Task: estimate the DFT-PBEsol result for I substituting for Se in La3Se4 in I-43d (1 in 16).
Answer: substitution energy 1.5 eV

Task: estimate the DFT-r2SCAN result for the (001) face of TaRu2 in I41/amd (film 6.0 angstroms in thickness).
Answer: average distance from each atom to its closest neighbor 2.670 Å, film thickness measured between the outermost atomic centers 3.928 Å and minimum interatomic distance 2.641 Å

Task: estimate the rMS-RPBEl result for the (10-11) face of PdCu2Sn4 in R-3m (film 7.3 angstroms in thickness).
Answer: N(E) within ~0.2 eV of EF 0.399 states/eV per atom

Task: estimate the DFT-r2SCAN result for neutral Ca_Cr in CaCr2B6 in Immm (27-atom supercell).
Answer: N(E) within ~0.4 eV of EF 0.348 states/eV per atom